Computed values

Compound  System  Functional  Remark  Areal density of N(film)–W(electrode) contacts [per nm²]  Shortest N(film)–W(electrode) distance [Å]  Mean contact distance d(N_film–W_electrode) [Å]  Areal density of O(film)–W(electrode) contacts [per nm²]  Shortest O(film)–W(electrode) distance [Å]  Mean contact distance d(O_film–W_electrode) [Å]
(001)-oriented polar orthorhombic HfO2 (space group Pca2_1) between short-circuited (110)-oriented tungsten electrodes  8 cation planes thick, bcc W strained to fit the film, abrupt single-domain model, polarization counted from cubic fluorite, with 1/2 N added for each outermost cation at its top interface, polarized toward the top interface, at the interface that the polarization points toward  r2SCAN+rVV10  not checked against measurements  11.5  2.01  2.12  10.2  2.06  2.23